α-cristobalite SiO2(101) with 4.9 single silanols per nm², reaction O-H* + B2H6 → O-B2H5* + H2 (first ligand exchange), 1.63 nm² cell; ωB97M-V//r2SCAN+rVV10 (remark: not checked against measurements; other bonds change too); net reaction energy including product desorption, from separated reactants to separated products -0.08 eV; energy of the adsorbed products relative to the separated reactants, before desorption -0.02 eV; desorption energy of the gas-phase product -0.06 eV
gaseous SiCl3(OtBu), name: (tert-butoxy)trichlorosilane; ωB97M-V//ωB97X-D3(BJ); O 2p character of the orbital vacated on vertical ionization 45 %; C 2p character of the orbital vacated on vertical ionization 29 %; Cl 3p character of the orbital vacated on vertical ionization 17 %; H 1s character of the orbital vacated on vertical ionization 5 %; RMS radius of the vertically ionized orbital 2.0 angstrom
aqueous reaction HOOCCOOH + Ti(OH)3(NHTi(OH)3) → Ti(OH)3(OC(O)(C(O)(OH))) + Ti(OH)3(NH2), un-ionized molecules at 1 M in pure water, without explicit solvation; LC-ωPBE-D3(BJ)/SMD//B3LYP-D4 (remark: checked against only a few measurements); G(products) − G(reactants) at 25 °C -78.4 kJ mol⁻¹
gas-phase reaction Hf(CH3O)(MeCp)2(CH3) + B(OH)(OSiH3)2 → Hf(OB(OSiH3)2)(MeCp)2(CH3) + CH3OH, second reactant: a molecular model of boron's hydroxyl; surface modeled: silica; PW6B95-D3(BJ)//ωB97X-D3(BJ) (remark: not checked against measurements); activation enthalpy ΔH‡ at 298 K for the singlet pathway from isolated reactants -6.5 kJ mol⁻¹
CsCl-type Mg₀.₅Hg₀.₅, geometry optimized at the r²SCAN level; DFT-HSE06; product of bulk resistivity and electron mean free path, ρ₀λ, for constant mean free path 8.08 ×10⁻¹⁶ Ω m²
amorphous HfO2 with 6.7 OH per nm², reaction [C2H3O2]* + Hf(OtBu)4 → OtBu* + [C2H3O2]Hf(OtBu)3* (Hf(OtBu)4 = tetrakis(tert-butoxo)hafnium) at a full inhibitor layer of acetic acid (bound by AcOH + OH* → C2H3O2* + H2O; 6.7 per nm²), 1.19 nm² cell; HSE06-D3(BJ)//r2SCAN+rVV10 (remark: not checked against measurements; crowded by its periodic images; from a constrained structure, not a true saddle; one patch of a glass that a learned potential made; other bonds change too); ΔE‡ (from the adsorbed state) 2.32 eV
gas-phase reaction MoCp2 + Si(NH2)4 → MoH(NHSi(NH2)3)Cp2, second reactant: a molecular model of an amino group; surface modeled: silicon nitride; ωB97X-D3(BJ); molar reaction entropy Δ_rS at T = 298 K and p = 1 bar -192.4 J/(mol K); vibrational zero-point term in Δ_rH 6.2 kJ mol⁻¹
gas-phase dissociative electron attachment e⁻ + 2-C5F8 → CF3CCCF2⁻ + CF3, parent molecule: octafluoro-2-pentyne; B2GP-PLYP-D3(BJ)//ωB97X-D3(BJ) (remark: not checked against measurements); thermochemical threshold at 0 K 1.37 eV
elemental tantalum (Ta) (space group Im-3m, no. 229), surface step with line direction [1-11] on the (110) plane, obtained from the unreconstructed stepped (3 2 -1) surface with single-layer steps and 6.7 Å terraces; r2SCAN+rVV10 on rescaled PBEsol geometries (remark: this method missed its lab check; run without spin, though a magnetic state lies lower); step energy per repeat unit along the edge 565 meV; step formation energy β per unit length 197.5 meV/Å
gaseous SeH(SiH3), name: hydrido(silyl)selenium; ωB97M-V without VV10//ωB97X-D3(BJ); net dipole moment 0.81 D
the reaction MoCl2* → MoCl* + Cl* on Mo(111); harmonic transition-state theory on r2SCAN+rVV10//rev-vdW-DF2 (remark: the same calculation in rev-vdW-DF2 missed its lab check on barriers); lg(k_fwd/s⁻¹) at 200 °C 10.1; lg(k_fwd/s⁻¹) at 300 °C 10.6; lg(k_fwd/s⁻¹) at 400 °C 10.9; log10 of the site-normalized backward rate constant in s⁻¹ at unit coverages, 300 °C 9.5
amorphous 1:1:2 indium-gallium-zinc oxide, O atom (bonded to 1 In and 3 Zn; 3.73 Å from the defect) at an O vacancy (charge 0; the missing O was bonded to 1 In and 3 Zn; nearest metals In at 1.6 Å, Zn at 1.8 Å, Zn at 2.3 Å, Zn at 2.4 Å and Ga at 3.6 Å); LAK on r2SCAN geometries (remark: such values missed their lab check; a learned potential made the glass); nuclear quadrupole coupling constant C_Q of ¹⁷O 2.91 MHz
CsCl-type IrAl(110) roughened by a two-layer-high mound of about one monolayer of its own atoms, surface cell area 101 Å²; PBEsol + Boltzmann transport (remark: the same calculation in r2SCAN missed its lab check on pure metals; a wider cell would probably scatter more); complement of the specularity parameter, 1 - p (0 for specular scattering) 0.427; surface-scattering contribution to the resistivity–thickness product per surface, thick-film limit, averaged over current directions 17.44 μΩ cm nm; excess resistivity × film thickness per surface, thick-film limit, for current flow along [001] 12.20 μΩ cm nm; excess resistivity × film thickness per surface, thick-film limit, for current flow along [1-10] 22.50 μΩ cm nm
reaction [In(C₂H₄NO₂)(H₂O)₄]²⁺ ⇌ [In(C₂H₄NO₂)(OH)(H₂O)₃]⁺ + H⁺ in aqueous solution, ligand, in any protonation state: glycinate; ωB97M-V/SMD//B3LYP-D4 with no outer waters and a literature proton hydration energy (remark: this method missed its lab check; the method's mean absolute error on like measurements is 4.1 log units); pK_a at 25 °C -0.2; standard Gibbs energy of reaction (Δ_rG°) at 25 °C -0.9 kJ mol⁻¹
amorphous In-Zn oxide (In:Zn = 2:1), In atom (neighbours O at 2.15, 2.15, 2.22, 2.33 and 2.44 Å; H at 1.91 Å; nearest metal Zn at 3.16 Å; 1.91 Å from the defect) at interstitial H (charge -1; as H on metal; nearest metals In at 1.9 Å, In at 2.1 Å, In at 3.6 Å, In at 3.7 Å and In at 3.8 Å); HSE06 ΔSCF on r2SCAN geometries (remark: not checked against measurements; a learned potential made the glass; usually not the lowest form at this charge; without the cell's charged background, about 0.2 eV higher per unit of positive charge); XPS chemical shift ΔE_b of the In 3d level relative to its mean in the defect-free film 0.03 eV
clean Ru(0001), C atom (bonded to H and 2 C, and to 2 Ru of the surface; one of 2 alike) of intact adsorbed Pt(MeCp)Me3, adsorbed at an areal density of 0.99/nm²; r2SCAN on r2SCAN+rVV10 geometries (remark: partly dissociated, with a bond stretched by over 18%; at best metastable, as a reacted form is lower); initial-state Bader charge of C (no core hole) -0.26 e; Bader charge on core-ionised C, counting the hole's positive charge -1.12 e; core-hole-induced increase in the adsorbate's Bader electron count (overestimates CT) 0.90; difference between the highest and lowest initial-state C 1s shifts of like atoms 0.07 eV
gaseous ZnCl(OMe); PBE0-D3(BJ); permanent electric dipole moment 1.52 D; highest occupied molecular orbital (HOMO) energy -7.79 eV; calculated frontier orbital energy gap 6.45 eV; zero point energy 111.8 kJ mol⁻¹; molar entropy under standard conditions of pressure, 298 K 329 J/(mol K); calculated harmonic wavenumber of the strongest IR absorption band 1133 cm-1
an isolated pair of neutral B and Bi atoms, lowest electronic state found, relative to the separate atoms; scalar-relativistic ωB97M-V (remark: not checked against measurements; lacks spin-orbit coupling, which matters here); V(r = 1.4 Å) 8.761 eV; V(r = 1.5 Å) 4.679 eV; V(r = 1.6 Å) 2.021 eV; V(r = 1.8 Å) -0.618 eV; V(r = 2 Å) -1.786 eV
P at the Σ3 (111)[1-10] symmetric tilt grain boundary in bcc W, interstitial, 5.75 solute atoms per nm²; PBEsol with spin–orbit coupling + Landauer transport (remark: the same calculation in r2SCAN missed its lab check on pure metals' clean boundaries; the solute changed the boundary's structure; the functionals differ widely on the added resistance; may not be converged); increase in resistance-area product over the clean boundary 0.43 fΩ m²; areal resistance 1.87 fΩ m²; mean electron reflectance 59.8 %; ballistic Landauer conductance per unit area 0.3191 ×10¹⁵ S/m²
amorphous In-Ga-Zn oxide (In:Ga:Zn = 4:2:3), Zn atom (bonded to 5 O; to 4 O without the defect; 3.52 Å from the defect) at an O vacancy (charge +2; the missing O was bonded to 2 In, 1 Ga and 1 Zn; nearest metals Zn at 1.8 Å, Ga at 2.5 Å, In at 2.6 Å, In at 2.7 Å and Zn at 3.5 Å); HSE06 on r2SCAN geometries (remark: such values missed their lab check; a learned potential made the glass; the structure isn't a minimum in HSE06); ⁶⁷Zn quadrupole coupling constant (C_Q) 5.1 MHz
tetragonal (P42/nmc) Hf0.5Zr0.5O2 with Gd on 6.25% of the cation sites, Sc on 6.25% of the cation sites and compensating vacancies on 3.12% of the O sites, stress-free, one quasi-random Hf14Zr14Gd2Sc2O62 cell; DFT-r2SCAN (remark: the same calculation in r2SCAN+rVV10 missed its lab check; the tetragonal cell is distorted, and is tetragonal only on average); ⟨ε^S⟩, static relative permittivity 36.6; smallest eigenvalue of the static ε_r tensor at zero strain change 21.9; intermediate principal clamped static permittivity ε^S 36.0; largest principal static ε_r at constant strain 51.8
interstitial Ge in amorphous InGaZnO₄, total charge +4, sample mean over the set of cells; DFT-r2SCAN (remark: a learned potential made the glass; a saddle is unconfirmed; charge or spin leaves the guest in some cells); Bader net charge q_B of Ge at the top of the migration barrier 2.42 e; N↑ − N↓ at the saddle point of migration 0 μB; minimum Ge–neighbour separation at the saddle point of the migration path 1.73 angstrom; strain energy of the amorphous host at the migration saddle point 10.44 eV
gaseous SbH2(OEt), name: ethoxodihydridoantimony; ωB97M-V//ωB97X-D3(BJ); Sb 5p component of the MO hosting the attached electron after geometry relaxation of the anion 70 %; O 2p component of the MO hosting the attached electron after geometry relaxation of the anion 14 %; H 1s component of the MO hosting the attached electron after geometry relaxation of the anion 8 %; r_rms of the extra electron's orbital in the relaxed anion 2.1 angstrom
zinc-blende boron monophosphide (space group F-43m, no. 216), Ni incorporated on the B sublattice; DFT-HSE06 (remark: a charge may not be stable; this method missed its lab check); lowest stable charge state -2 e